crystal & case & method & remark & standard deviation over sites beside voids of the formation energy (charge 0, as two hydroxyls) [eV] & standard deviation over sites beside voids of the formation energy (charge 0, as a whole molecule) [eV] \\
\hline
one extra H2O molecule (intact or dissociated into two OH groups) in amorphous In-Ga-Zn-O (In:Ga:Zn = 5:1:3) & Fermi level at the conduction band minimum, against water vapour & DD-PBE0 & a learned potential made the glass; not checked against measurements, and a related check on crystals missed; without dispersion & 0.34 & 0.29 \\